Calculated properties

Task: estimate the r²SCAN result for Nb2Au (space group #129).
Answer: lattice constant a 3.378 Å, lattice constant c 9.370 Å, density 11.89 g/cm³, mean distance to the nearest neighbour 2.834 Å and shortest distance between two atoms 2.817 Å

Task: estimate the PBEsol result for a neutral Cu-on-Ge antisite defect in Cu2GeSTe2 (space group #8) (30-site supercell).
Answer: density of states within about 0.4 eV of the Fermi level 0.433 states/eV per atom

Q: What does LDA give for GaAl3N3As (space group #156)?
A: The density of states within about 0.4 eV of the Fermi level is 0.126 states/eV per atom.

Task: estimate the r²SCAN result for Mg2BiSbN4 (space group #31) (remark: doubtful).
Answer: hole mass (harmonic mean over directions) 0.917 m_e

Q: What does HSE06 give for Sr2AgZn (space group #6)?
A: The theoretical band gap is 0.00 eV.

Task: estimate the r²SCAN+rVV10 result for the (001) surface of CoI2O6 (space group P21) (9.3 Å film).
Answer: ionization energy 5.36 eV

Q: What does HSE06 give for Ga2S2Te (space group #9)?
A: The volume is 26.4 Å³/atom.

Q: What does PBEsol give for Mn substituting for Sc (15-fold site) in Sc5Si3 (space group P63/mcm) (1 in 20)?
A: The density of states within about 0.4 eV of the Fermi level is 0.715 states/eV per atom, the spin polarisation near the Fermi level is 0.77 %, the net spin moment of the cell is 2.304 μB and the largest spin moment on one atom is 3.278 μB.

Q: What does r²SCAN give for the Mn2VS4(110) surface (space group #12) (9.2 Å thick layer)?
A: The density of states within about 0.2 eV of the Fermi level is 0.443 states/eV per atom, the spin polarisation near the Fermi level is 100 % and the largest spin moment on one atom is 4.242 μB.

Q: What does SOGGA give for the NiPS(010) surface (space group #14) (5.5 Å thick layer)?
A: The work function is 5.18 eV.

Task: estimate the PET-OMAD-S (machine-learned potential) result for the (100) surface of Y2Sc2AlN5 (space group C2/m) (18.8 Å film).
Answer: surface energy 2.70 J/m2

Task: estimate the r²SCAN result for Nb2As3 (space group C2/m).
Answer: mean distance from Nb to its 6 nearest neighbours 2.629 Å